At the r2SCAN level, a sheet of Zr2TiS3Se3 shows an E$_{vac}$ − E$_{VBM}$ of 6.04 eV.
At the r2SCAN level, tetragonal Fe$_{3}$Ti$_{2}$Sc (space group P4/mmm) shows a volume of 13.3 Å3/atom.
At the PET-OMat-S (machine-learned potential) level, a $\mathrm{Ge_{Bi}}$ center (8-fold site) in monoclinic Bi$_{2}$RuO$_{6}$ (space group C2/m) (1/8 substitution) shows a substitutional energy of -0.40 eV.
At the r²SCAN+D3(BJ) level, TaW2ReSe8 (space group Pmm2) shows a volume of 20.5 Å3/atom.
At the TM level, a neutral C interstitial in Ir3Pt (space group I4/mmm) (32-atom cell, Pt-rich) shows a formation enthalpy of 2.20 eV.
At the r²SCAN+rVV10 level, a film with its surfaces parallel to the (100) planes of Al$_{2}$Ni (approximately 8 Å in thickness, {100}-oriented with respect to the parent tetragonal axes) shows an average DOS within approximately ±0.2 eV of the Fermi level of 0.297 states/eV per atom.
At the r2SCAN level, the monoclinic CuLaCaTe$_{3}$(110) surface (space group P2$_{1}$/m) (film thickness 7.7 Å) shows a CBM depth below vacuum of 3.03 eV.
At the HSE06+D3(BJ) level, monoclinic PtNbS$_{4}$ (space group P2/m) (remark: doubtful: the cell and its end members may not have kept one structure) shows a mixing energy relative to PtS$_{2}$ and NbS$_{2}$ in the P-3m1 structure of 173.7 meV per atom.
According to r2SCAN, the tetragonal PtRhW(100) surface (space group I4mm) (film thickness 11.0 Å) has a surface energy γ of 2.77 J/m^2.
At the PBE0 level, monoclinic MgCa$_{5}$TeS$_{5}$ (space group Cm) (remark: doubtful: it includes the strain energy of another functional's geometry) shows a mixing energy relative to Ca$_{5}$MgS$_{6}$ and Ca$_{5}$MgTe$_{6}$ in the C2/m structure of 38.75 meV per atom.
At the r²SCAN+D3(BJ)-ATM level, the orthorhombic GaPd$_{2}$Y(100) surface (space group Pnma) (film thickness 3.6 Å) (remark: doubtful) shows an average DOS within approximately ±0.2 eV of the Fermi level of 0.441 states/eV per atom.
At the PET-OMAD-S (machine-learned potential) level, Ti4VGe3 (space group I4/mcm) shows a Hill shear modulus of 69.00 GPa, a VRH-averaged elastic modulus E of 177.9 GPa, a C$_{11}$ of 268.4 GPa, a C$_{12}$ of 102.8 GPa, a C$_{13}$ of 68.77 GPa and a C$_{33}$ of 251.8 GPa.